Within r2SCAN, Sr2Pd6PTe [Pmmn] is found to have a mean Bader basin volume (Sr) of 18.9 Å³, a mean Bader basin volume (Pd) of 21.7 Å³, a mean Bader basin volume (P) of 14.9 Å³ and a mean Bader basin volume (Te) of 26.8 Å³.